Simulation summary

| crystal | space group | method | result |
|---|---|---|---|
| S<sub>4</sub>SbTl<sub>3</sub> | P-1 | r2SCAN+rVV10 | spontaneous polarisation 0.0 μC/cm² |
| GaO<sub>5</sub>ScSr<sub>2</sub> | Ima2 | r²SCAN | spontaneous polarisation 1.0 μC/cm²; switching barrier upper bound 20.0 meV/atom; polar well depth upper bound 20.0 meV/atom; ideal switching field upper bound 369 MV/cm; non-polar reference's energy above the crystal 20.0 meV/atom |
| ordered Cd<sub>0.2</sub>Zn<sub>0.8</sub>S | P3m1 | r²SCAN | spontaneous polarisation 63.0 μC/cm²; switching barrier upper bound 183 meV/atom; polar well depth upper bound 183 meV/atom; ideal switching field upper bound 45.6 MV/cm; non-polar reference's energy above the crystal 183 meV/atom |
| SnNb<sub>2</sub>O<sub>6</sub> (tin niobate) | R3m | r²SCAN | spontaneous polarisation 50.1 μC/cm²; switching barrier upper bound 13.2 meV/atom; polar well depth upper bound 13.2 meV/atom; ideal switching field upper bound 4.7 MV/cm; non-polar reference's energy above the crystal 13.2 meV/atom |
| MnO<sub>3</sub>Sc | P6<sub>3</sub>cm | r2SCAN+U | spontaneous polarisation 10.5 μC/cm²; switching barrier upper bound 38.5 meV/atom |
| Ba<sub>2</sub>O<sub>4</sub>V | P2<sub>1</sub>/c | r2SCAN+U | spontaneous polarisation 0.0 μC/cm² |
| Sr2YAlS5 | Cmc21 | r²SCAN | spontaneous polarisation 31.6 μC/cm²; switching barrier upper bound 182 meV/atom; polar well depth upper bound 171 meV/atom; ideal switching field upper bound 97.1 MV/cm; non-polar reference's energy above the crystal 171 meV/atom |
| Bi2Sn2O7 | Cc | r²SCAN | spontaneous polarisation 4.4 μC/cm²; switching barrier upper bound 8.8 meV/atom; polar well depth upper bound 8.8 meV/atom; ideal switching field upper bound 35.5 MV/cm; non-polar reference's energy above the crystal 8.8 meV/atom |
| Ba<sub>3</sub>O<sub>12</sub>SrTi<sub>4</sub> | I4mm | r²SCAN | spontaneous polarisation 37.0 μC/cm²; switching barrier upper bound 4.0 meV/atom; polar well depth upper bound 4.0 meV/atom; ideal switching field upper bound 2.1 MV/cm; non-polar reference's energy above the crystal 4.0 meV/atom |
| Ca<sub>2</sub>Mn<sub>2</sub>Si<sub>4</sub>O<sub>11</sub>(OH)<sub>4</sub>·2H<sub>2</sub>O | C2 | r2SCAN+U | spontaneous polarisation 1.5 μC/cm²; switching barrier upper bound 8.1 meV/atom |
| Ba<sub>2</sub>GaS<sub>5</sub>Sc | Cmc2<sub>1</sub> | r2SCAN+rVV10 | spontaneous polarisation 31.6 μC/cm²; switching barrier upper bound 175 meV/atom; polar well depth upper bound 175 meV/atom; ideal switching field upper bound 86.6 MV/cm; non-polar reference's energy above the crystal 175 meV/atom |
| Ca<sub>2</sub>O<sub>3</sub>Zn | Cmc2<sub>1</sub> | r²SCAN | spontaneous polarisation 19.9 μC/cm²; switching barrier upper bound 8.1 meV/atom; polar well depth upper bound 8.1 meV/atom; ideal switching field upper bound 6.9 MV/cm; non-polar reference's energy above the crystal 8.1 meV/atom |
| ABW-type AlO<sub>4</sub>RbSi | - | r²SCAN | spontaneous polarisation 2.7 μC/cm²; switching barrier upper bound 8.0 meV/atom; polar well depth upper bound 8.0 meV/atom; ideal switching field upper bound 59.6 MV/cm; non-polar reference's energy above the crystal 8.0 meV/atom |
| AgO<sub>6</sub>WZn<sub>2</sub> | P1 | r²SCAN | spontaneous polarisation 44.1 μC/cm²; switching barrier upper bound 8.1 meV/atom; polar well depth upper bound -1.7 meV/atom; ideal switching field upper bound 7.9 MV/cm; non-polar reference's energy above the crystal -1.7 meV/atom |
| CaGeSe<sub>2</sub> | Pm | r2SCAN+rVV10 | spontaneous polarisation 40.0 μC/cm²; switching barrier upper bound 33.4 meV/atom; polar well depth upper bound 33.4 meV/atom; ideal switching field upper bound 9.2 MV/cm; non-polar reference's energy above the crystal 33.4 meV/atom |
| BeLiSb | P6<sub>3</sub>mc | r²SCAN | spontaneous polarisation 55.9 μC/cm²; switching barrier upper bound 63.1 meV/atom; polar well depth upper bound 61.2 meV/atom; ideal switching field upper bound 25.0 MV/cm; non-polar reference's energy above the crystal 61.2 meV/atom |
| CeZrF7 | P21 | r2SCAN+U | spontaneous polarisation 0.6 μC/cm²; switching barrier upper bound 2.3 meV/atom |
| BeCd<sub>3</sub>O<sub>4</sub> | Pmn2<sub>1</sub> | r²SCAN | spontaneous polarisation 79.1 μC/cm²; switching barrier upper bound 127 meV/atom; polar well depth upper bound 127 meV/atom; ideal switching field upper bound 31.0 MV/cm; non-polar reference's energy above the crystal 127 meV/atom |
| Na<sub>3</sub>P<sub>3</sub>O<sub>6</sub>N<sub>3</sub>H<sub>3</sub>·H<sub>2</sub>O | C2 | r²SCAN | spontaneous polarisation 5.6 μC/cm²; switching barrier upper bound 5.6 meV/atom; polar well depth upper bound 5.6 meV/atom; ideal switching field upper bound 23.4 MV/cm; non-polar reference's energy above the crystal 5.6 meV/atom |
| ordered W<sub>0.5</sub>Mo<sub>0.5</sub>O<sub>3</sub> | R3m | r²SCAN | spontaneous polarisation 83.1 μC/cm²; switching barrier upper bound 60.1 meV/atom; polar well depth upper bound 60.1 meV/atom; ideal switching field upper bound 13.1 MV/cm; non-polar reference's energy above the crystal 60.1 meV/atom |
| Y2MnS4 | Cmc21 | r²SCAN | spontaneous polarisation 14.1 μC/cm²; switching barrier upper bound 14.2 meV/atom; polar well depth upper bound 14.2 meV/atom; ideal switching field upper bound 13.5 MV/cm; non-polar reference's energy above the crystal 14.2 meV/atom |
| Ba3Er4O9 | R32 | r²SCAN | spontaneous polarisation 0.0 μC/cm² |
| AgCrSe2 | R3m | r²SCAN | spontaneous polarisation 0.7 μC/cm²; switching barrier upper bound 29.2 meV/atom; polar well depth upper bound -29.2 meV/atom; non-polar reference's energy above the crystal -29.2 meV/atom |
| FeMg<sub>2</sub>O<sub>6</sub>Sb | R3 | r2SCAN+U | spontaneous polarisation 76.4 μC/cm²; switching barrier upper bound 93.2 meV/atom; polar well depth upper bound 47.4 meV/atom; ideal switching field upper bound 60.1 MV/cm; non-polar reference's energy above the crystal 47.4 meV/atom |